gaseous Ge(NH2)4, name: tetraaminogermane
functional: B2GP-PLYP-D3(BJ)//ωB97X-D3(BJ)
remark: not checked against measurements
vertical ionization potential: 9.07 eV
IP_ad: 8.53 eV

gaseous SnHCl3, name: trichlorohydridotin
functional: B2GP-PLYP-D3(BJ)//ωB97X-D3(BJ)
remark: not checked against measurements
vertical ionization potential: 11.79 eV
IP_ad: 10.94 eV
EA_v: 0.47 eV
EA (adiabatic): 1.86 eV
vertical photodetachment energy of the anion: 3.23 eV

gaseous NI3, name: nitrogen triiodide
functional: PBE0-D3(BJ)//ωB97X-D3(BJ)
vertical ionization potential: 8.56 eV

gaseous (CF3)2CO, name: hexafluoroacetone
functional: r²SCAN-D4//ωB97X-D3(BJ)
remark: this method's mean absolute error is over its lab check's limit
vertical ionization potential: 11.36 eV
EA (adiabatic): 1.59 eV